First-principles data

Formula	Symmetry	Case	Method	Remark	Result
gaseous CrO3	-	name: chromium trioxide	ωB97X-D3(BJ)	-	harmonic wavenumber (mode 1 of 6 in ascending order) 172 cm-1; harmonic wavenumber (mode 2 of 6 in ascending order) 388 cm-1; harmonic wavenumber (mode 3 of 6 in ascending order) 390 cm-1; harmonic wavenumber (mode 4 of 6 in ascending order) 1058 cm-1; harmonic wavenumber (mode 5 of 6 in ascending order) 1133 cm-1; harmonic wavenumber (mode 6 of 6 in ascending order) 1133 cm-1
glassy AlF₃	-	reaction Al(C2H5)* + F* + Zn(C2H5)2(g) → Al(C2H5)2* + ZnF(C2H5)(g) at a top Al atom (originally bonded to 5 F), 1.39 nm² surface cell	rev-vdW-DF2//r2SCAN+rVV10	not checked against measurements; a state may be metastable; one site of one small amorphous model	reaction energy of the ligand's uptake 1.69 eV
CH* on Ir(211)	-	surface cell area 1.09 nm²	RPBE//rev-vdW-DF2	lies above a mixture of thinner and denser layers in rev-vdW-DF2	mean formation energy per adsorbate (13.7 per nm², against CH4(g) and H2(g)) 1.61 eV
surface decomposition of SiHI* to SiH* + I* on the Si termination of Mo₃Si(110)	-	-	rev-vdW-DF2	-	Si-I distance in the transition state (breaking bond) 2.92 Å; magnitude of the transition state's imaginary frequency (rigid slab) 92 cm-1; net Bader charge on the adsorbate in the transition state -0.30 e; zero-point correction to the forward barrier -0.02 eV
melt-quenched amorphous InGaZnO₄ (quench rate 270 K/ps)	-	Ga atom (bonded to 4 O; 3.91 Å from the defect) at an O vacancy holding two H (charge +2; as one H on metal and a hydroxyl; the missing O was bonded to 2 Ga and 1 Zn; nearest metals Ga at 1.8 Å, Zn at 1.9 Å, Ga at 2.4 Å, In at 2.8 Å and Zn at 3.6 Å)	r²SCAN	such values missed their lab check; a learned potential made the glass; includes a lasting rearrangement of the glass; the sign means little, as η is near 1	quadrupole coupling C_Q of ⁷¹Ga -6.5 MHz; field-gradient asymmetry η 0.96
rock-salt lutetium monosulfide	-	-	HSE06	not checked against measurements	Fermi surface area summed over both spins 32.6 Å⁻²; mean Fermi velocity 11.5 ×10⁵ m/s; density of states at the Fermi level 0.380 states/(eV atom)
MoO(NH)(OH)* → MoO(OH)N* + H* on the Mo/N-terminated β-Mo₂N(001) surface	-	-	harmonic transition-state theory on rev-vdW-DF2	this method missed its lab check on barriers	log10 of the forward rate constant in s⁻¹ (200 °C) 4.7; log10 of the forward rate constant in s⁻¹ (300 °C) 6.2; log10 of the forward rate constant in s⁻¹ (400 °C) 7.2; log10 of the backward rate constant in s⁻¹ (300 °C, per site at unit coverages) 2.7
SiGe (F-43m) with P replacing 3.7% of the Ge atoms (8.7×10²⁰ cm⁻³)	-	atomically ordered alloy, neutral dopants on a regular lattice, r2SCAN cell of the dopant-free crystal, SOC off	LAK on r2SCAN geometries	not checked against measurements	energy of the conduction valley at L relative to the band edge (undoped host) 0.451 eV; change on doping in the energy of the conduction valley at L relative to the band edge -0.035 eV
Ni(CH₂CHCH₂)₂ surface species on a NiSi₂(111) slab with silicon termination	-	-	rev-vdW-DF2	-	shortest bond from adsorbate Ni to surface Si 2.32 Å; shortest bond from adsorbate Ni to surface Ni 2.54 Å; shortest bond from adsorbate C to surface Si 1.92 Å; longest Ni-C bond length within the adsorbate 2.23 Å; longest C-C bond length within the adsorbate 1.50 Å
an O vacancy with added N near the interface of amorphous Al2O3 on amorphous InGa3Zn2O8	-	2.6 Å into the amorphous InGa3Zn2O8 from interface 1	HSE06	one site in one model; not checked against measurements	binding energy (positive if bound) relative to a free N atom (charge +1 before and after) 4.67 eV; binding energy (positive if bound) relative to a free N atom (charge 0 before and after) 3.89 eV; binding energy (positive if bound) relative to a free N atom (Fermi level at the CBM of amorphous InGa3Zn2O8) 4.75 eV
a-Al₂O₃ (7.2 OH/nm²)	-	N atom (in C6H19AlN3; bonded to H, 2 C and Al; donating an H bond to O) of reacted Al(NMe2)3 (turned into C6H19AlN3 (with H from the slab, on Al and O)), surface coverage 0.90 nm⁻²	HSE06 ΔSCF on r2SCAN+rVV10 geometries	not checked against measurements; one small patch, and a learned potential made the glass; the surface is metastable, as it has a lower form; other products may be lower	core-level N 1s binding-energy shift (relative to N bonded to 2 C and Al in gaseous Al(NMe2)3) 2.63 eV
gaseous Hf(SiMe3)Cl3	-	name: trichloro(trimethylsilyl)hafnium	r2SCAN-D4//ωB97X-D3(BJ)	not checked against measurements	vertical ionization energy 8.34 eV; adiabatic ionization energy 7.70 eV; vertical electron affinity 0.72 eV; adiabatic electron affinity 1.11 eV; anion vertical detachment energy 1.83 eV
non-crystalline In–Ga–Zn oxide with [In]:[Ga]:[Zn] = 1:4:1	-	Ga atom (bonded to 4 O; 3.74 Å from the defect) at an O vacancy holding one H (charge -1; as H on metal; the missing O was bonded to 1 In and 2 Ga; nearest metals Ga at 1.4 Å, In at 1.9 Å, Ga at 2.1 Å, In at 3.4 Å and Ga at 3.5 Å)	HSE06 on r2SCAN geometries	such values missed their lab check; a learned potential made the glass; metals trap two of the electrons, and in HSE06 such forms are almost never as stable as charge +1	quadrupole coupling C_Q of ⁷¹Ga -16.6 MHz
amorphous Si₃N₄ with 4.3 × 10¹⁴ F/cm² and 4.3 × 10¹⁴ NH/cm²	-	etch step (*N)2SiF2 + HF(g) + HF(g) → (*N)SiF3 + *NH + HF(g) (HF breaking the Si-N back bond, with a second HF as the proton's relay; once the site has reacted with 1 HF), site: Si, initial bonds: F 1.58 Å, F 1.58 Å, N 1.72 Å, N 1.74 Å, bond broken: 1.72 Å, cell area: 1.16 nm²	r2SCAN+rVV10	not checked against measurements; its edge-sharing tetrahedra may be unusually reactive; one patch of a glass that a learned potential made; one site of one small amorphous model; the surface is metastable, as it has a lower form	reaction energy (from the separated reactants to the separated products) -1.09 eV; reaction energy (from the separated reactants to the adsorbed products, before desorption) -1.88 eV
elementary step cyclo[CCH₂CH(O)CHCHCH]* + O* -> cyclo[CCHCH(O)CHCHCH]* + OH* on the Mo(110) surface	-	-	harmonic transition-state theory on rev-vdW-DF2	this method missed its lab check on barriers	log10 of the forward rate constant in s⁻¹ (200 °C, per site at unit coverages) -0.5; log10 of the forward rate constant in s⁻¹ (300 °C, per site at unit coverages) 1.9; log10 of the forward rate constant in s⁻¹ (400 °C, per site at unit coverages) 3.6; log10 of the backward rate constant in s⁻¹ (300 °C, per site at unit coverages) 8.7
one V atom on a perfect, vacancy-free 1T-PtSe₂ ML sheet (freestanding)	-	-	RPBE on r2SCAN+rVV10 geometries	the same calculation in r2SCAN+rVV10 missed its lab check	binding energy (at its deepest site, against the free atom, positive if bound) 3.97 eV; energy relative to the free atom (at the transition state for passing through) -2.19 eV
gas-phase reaction ZrCp2Me2 + NH3 → ZrCp2Me(NH2) + CH4	-	-	transition-state theory on PBE0-D3(BJ)	not checked against measurements; the barrier from the reactants' complex may be much higher	log10 of the rate per molecule in s⁻¹ under 100 Pa of the co-reactant (200 °C) -5.4; log10 of the rate per molecule in s⁻¹ under 100 Pa of the co-reactant (300 °C) -4.2; log10 of the rate per molecule in s⁻¹ under 100 Pa of the co-reactant (400 °C) -3.2
pristine TiN (100) facet	-	C atom (bonded to 2 O and C, and to N of the surface) of intact adsorbed CF3COOH, surface coverage 0.86 nm⁻²	r2SCAN+rVV10	at best metastable, as a reacted form is lower	shortest bond length C-O 1.32 Å; longest bond length C-O 1.51 Å; bond length C-C 1.54 Å; bond length C-N (to the surface) 1.46 Å; height above the adsorbate-free surface's top heavy atom 1.7 Å
the reaction SiH2I* → SiH2* + I* on Ru/Si-terminated CsCl-type RuSi(110)	-	-	harmonic transition-state theory on RPBE//rev-vdW-DF2	no saddle was found on the path	log10 of the forward rate constant in s⁻¹ (200 °C) 12.0; log10 of the forward rate constant in s⁻¹ (300 °C) 12.2; log10 of the forward rate constant in s⁻¹ (400 °C) 12.4; log10 of the backward rate constant in s⁻¹ (300 °C, per site at unit coverages) 11.5
Si at the coincidence interface of Rh(111) with Ta-terminated WC-type TaN(0001)	-	one solute atom per 1.00 nm², matched at 16:13 surface cells, rotated by 13.9°, TaN strained by 1.5% and 1.5%	r²SCAN	not checked against measurements; an idealized interface, with no sites tried inside the TaN	segregation energy from a substitutional site in bulk Rh (negative if bound) (most stable site) 0.00 eV
Si(111), with one CH3 on each top Si atom	-	recoil ejection of Si(CH3) from the surface, Si(CH₃) recoiling as a unit along the outward normal, bound to the surface by 3 Si–Si bonds, its Si initially 2.30 Å below the uppermost atom, 1.15 nm² supercell at 0 K	r2SCAN molecular dynamics	this method missed its lab check on differences between elements' cohesive energies; the threshold for a recoil of one of its atoms alone could be quite different	threshold recoil energy 8.56 eV; ratio of the threshold recoil energy to the frozen-atom removal energy 1.29
the reaction Al(CH3CH(CH2)CH3)2* + TaI5* → Al(CH3CH(CH2)CH3)2I* + TaI4* on Al-terminated Al3Ta(110)	-	-	harmonic transition-state theory on RPBE//rev-vdW-DF2	close to its periodic image, so may depend on the cell's size; a lower minimum lies just before the saddle	log10 of the forward rate constant in s⁻¹ (200 °C, per site at unit coverages) 9.8; log10 of the forward rate constant in s⁻¹ (300 °C, per site at unit coverages) 10.1; log10 of the forward rate constant in s⁻¹ (400 °C, per site at unit coverages) 10.4
wurtzite cadmium(II) sulfide	No. 186	hafnium substitutional on cadmium	HSE06 + a hydrogenic model with r2SCAN's band mass	spin-orbit coupling matters here, and is left out; not converged with the cell's size; less sure for a partly filled d or f shell	transition level above valence band (+2/+1) 2.11 eV; transition level below conduction band (+2/+1) 0.12 eV; transition level above valence band (+1/0) 2.20 eV; transition level below conduction band (+1/0) 0.03 eV
Ge(110) covered with hydrogen except at the reacting site	-	band of the Ge-H stretch of GeH bonded to four Ge (one mode per cell) at the reacting site after the step GeH3* → GeH* + H2(g) (at two bonded surface atoms (Ge-GeH3 and Ge-H)), cell area 1.4 nm²	r2SCAN+rVV10	not checked against measurements; this method's intensities are noisy on Si and Ge, and weak ones by twofold or more; the product may have lower forms	infrared intensity (per cell, field normal to the surface) 4.5 km/mol